## (101) face of alpha-cristobalite SiO$_{2}$ carrying 4.9 hydroxyls per square nanometre as single silanols, C atom (in a molecule with no bond to the surface; bonded to H, 2 C and Zr; one of 5 alike) of intact adsorbed ZrCp(NMe2)3, adsorbed at an areal density of 0.61/nm²
HSE06 ΔSCF on r2SCAN+rVV10 geometries results
remark: not checked against measurements; at best metastable, as a reacted form is lower
shift in C 1s binding energy relative to the C with H, 2 C and Zr neighbours in gaseous ZrCp(NMe2)3: 0.42 eV